First-principles data

r²SCAN+D3(BJ) gives ZnCuAl4O8 (F-43m) (remark: doubtful: it includes the strain energy of another functional's geometry) an energy of mixing ΔE_mix (reference states: ZnAl2O4 and CuAl2O4, both in space group Fd-3m) of 2.716 meV atom⁻¹.